Formula, System, Method, Remark, Highest filled level relative to the vacuum (on the atom's side) [eV], Lowest empty level relative to the vacuum (on the atom's side) [eV]
isolated Sn atom on substrate-free 1T-HfS₂ single layer with a cross-layer S vacancy pair on nearest-neighbour top and bottom sites, "adsorbed state, 46-atom supercell of the sheet", r2SCAN+rVV10, the spin state depends on the k-mesh, -5.05, -4.95
one Pb atom on free-standing monolayer h-BN with a single B vacancy whose 3 rim atoms are replaced by O, "adsorbed state, 71-atom supercell of the sheet", r2SCAN+rVV10, -, -3.69, -2.39
Cd (single atom) / free-standing pristine 1L InSe, "adsorbed state, 64-atom supercell of the sheet", r2SCAN+rVV10, -, -5.48, -4.15
isolated Cs atom on a suspended pristine 1H-WSe₂ monolayer, "adsorbed state, 81-atom supercell of the sheet", HSE06+rVV10 on r2SCAN+rVV10 geometries, the spin state depends on the k-mesh, -2.60, -2.36
"one Li atom on free-standing monolayer h-BN with a 21.8° tilt boundary of pentagons and heptagons, with B-B bonds", "where it lands from above, in a periodic sheet of 96 atoms", HSE06+rVV10 on r2SCAN+rVV10 geometries, "the cell has a second, opposite boundary", -3.05, -1.51
Li adatom on freestanding 1H-MoS₂ (monolayer) with one Mo atom substituted by Re, "adsorbed state, 81-atom supercell of the sheet", r2SCAN+rVV10, -, -4.29, -3.96
"Pd adatom on free-standing 1H-WSe₂ monolayer with a WSe_6 vacancy, one W removed with all six nearest Se", "adsorbed state, 74-atom supercell of the sheet", HSE06+rVV10 on r2SCAN+rVV10 geometries, the spin state depends on the k-mesh, -5.52, -4.91
"Sb adatom on free-standing 1H-WSe₂ monolayer with a WSe_6 vacancy, one W removed with all six nearest Se", "adsorbed state, 74-atom supercell of the sheet", HSE06+rVV10 on r2SCAN+rVV10 geometries, -, -5.58, -5.00
"Li adatom on free-standing 1H-WS₂ monolayer with a WS_6 vacancy, one W removed with all six nearest S", "adsorbed state, 74-atom supercell of the sheet", HSE06+rVV10 on r2SCAN+rVV10 geometries, -, -5.81, -5.14
one Ga atom on free-standing monolayer h-BN with a single B vacancy whose 3 rim atoms are replaced by O, "adsorbed state, 71-atom supercell of the sheet", HSE06+rVV10 on r2SCAN+rVV10 geometries, -, -2.89, -1.70
one Pt atom adsorbed on 2% biaxially tensile-strained free-standing monolayer h-BN with a single B vacancy, "adsorbed state, 71-atom supercell of the sheet", r2SCAN+rVV10, -, -4.37, -3.85
one Ga atom on a free-standing pristine SnS₂ monolayer with the octahedral 1T structure, "adsorbed state, 48-atom supercell of the sheet", r2SCAN+rVV10, the spin state depends on the k-mesh, -5.12, -5.01